Simulation summary

formula & case & theory & remark & energy relative to its polar form at -2 V/nm [meV per 5-atom cell] & energy relative to its polar form at -1 V/nm [meV per 5-atom cell] & energy relative to its polar form at -0.4 V/nm [meV per 5-atom cell] & energy relative to its polar form at 0 V/nm [meV per 5-atom cell] & energy relative to its polar form at 0.4 V/nm [meV per 5-atom cell] & energy relative to its polar form at 1 V/nm [meV per 5-atom cell] \\
\hline
an α-In2Se3-type monolayer of Ga2Se3 at the transition state of uniform reversal with its dipole opposite to the polar form's & the polar form is taken with its fourfold metal below and sixfold above, in an applied vertical field D/ε0, positive upward, atoms held fixed & LDA & not checked against measurements & 111.05 & 101.95 & 96.47 & 92.82 & 89.16 & 83.66 \\
an α-In2Se3-type monolayer of Ga2S3 at the transition state of uniform reversal with its dipole opposite to the polar form's & the polar form is taken with its fourfold metal below and sixfold above, in an applied vertical field D/ε0, positive upward, atoms held fixed & LDA & not checked against measurements & 146.35 & 137.06 & 131.53 & 127.86 & 124.20 & 118.74 \\
an α-In2Se3-type monolayer of In2Se3 at the transition state of uniform reversal with its dipole opposite to the polar form's & the polar form is taken with its fourfold metal below and sixfold above, in an applied vertical field D/ε0, positive upward, atoms held fixed & LDA & not checked against measurements & 71.86 & 54.81 & 44.62 & 37.84 & 31.08 & 20.97 \\